First-principles data

- Ga2 In1 La3 Rh2 in Amm2, no. 38: HSEsol D(E) averaged from about 0.4 eV below to about 0.4 eV above EF 0.601 states/eV per atom, alloy formation enthalpy from the P6̄2m parent compounds La₃Rh₂In₃ and La₃Rh₂Ga₃ -15.55 meV per atom
- Ba2 La1 O1 Ru1 S5 in I4mm, no. 107: PBEsol (remark: not the ground state; doubtful: the cell and its end members may not have kept one structure) alloy formation enthalpy from the Fm3̄m parent compounds Ba₂LaRuO₆ and Ba₂LaRuS₆ 6.195 meV per atom